First-principles data

Within r2SCAN, AgCeCu₂ (P6₃/mmc) (on the lattice of MgCeCu2) is found to have a computed band gap of 0.0 eV.
Within HSE06, BaNiCl₆ (R-3m) is found to have a computed band gap of 1.1 eV.
Within HSE06, scandium(III) telluride (Fddd) (+3.6% shear strain between [100] and [001]) is found to have a computed band gap of 0.7 eV.
LiLaSe₂ (R-3m) was studied in HSE06, where its computed band gap equals 2.5 eV.
Ba4PbSeI2 (P2/m) was studied in HSE06, where its computed band gap equals 0.2 eV.
Fe₄Co₃Pd (I4/mmm) was studied in BEEF-vdW, where its computed band gap equals 0.0 eV.
ordered BaCaZnAs₀.₅P₀.₅Bi (Cm) (at 1.5 GPa) was studied in r2SCAN, where its computed band gap equals 0.4 eV.
MgNi₈ (I4/mmm) (spins ferromagnetic) was studied in N12, where its computed band gap equals 0.0 eV.